| Formula | Symmetry | System | Method | Remark | Result |
|---|---|---|---|---|---|
| MgRuAs | P-62m | - | PBEsol | without LO-TO splitting | top zone-centre optical mode 304 cm^-1 |
| Ca4Ag3Ge | R-3m | neutral B interstitial, 32-atom cell, from the pure elements | PBEsol | - | E_form 1.90 eV |
| Nb2C | P-3m1 | Pb atom occupying a Nb lattice site, 1 in 18 | PBEsol | - | electronic density of states near the Fermi level (within about 0.4 eV) 0.460 states/eV per atom |
| Pd3CuGa2 | P4/mmm | - | MACE-MPA-0 (machine-learned potential) | - | minimum optical phonon frequency ω_min at the Γ point (imaginary modes negative) 59.36 cm^-1 |